HfFe4Pt in F-43m, neutral Pt-on-Fe antisite defect (Pt_Fe), 24 atoms/cell by HSE12s => mean density of states in a window of roughly ±0.4 eV centred on EF 0.371 states/eV per atom, spin polarization near the Fermi level -31.45 %, net spin magnetic moment per cell 46.16 μ_B, largest on-site spin moment 3.349 μ_B